AgCu8Se6 (R-3) by r2SCAN meta-GGA -> resistivity times mean free path along worst axis 46.0 ×10⁻¹⁶ Ω m²
tetragonal ZrAu₈ (No. 139) by r2SCAN meta-GGA -> field gradient Vzz (Zr) -3.63 ×10²¹ V/m², field gradient's asymmetry (Zr) 0.00, quadrupole coupling size (Zr) 15.4 MHz, highest NQR line (Zr) 4.63 MHz
monoclinic Ba₂InAsO (No. 11) by r2SCAN+rVV10 -> bulk modulus 45 GPa
monoclinic CaPtAs₂ (No. 10) by r2SCAN meta-GGA -> unscreened plasma energy of free electrons 2.66 eV, least unscreened plasma energy over polarisations 1.89 eV, lowest plasmon 13.76 eV, sunlight absorbed by an opaque piece 59 %, daylight through a 10 nm film 31 %, width of hyperbolic range 0.00 eV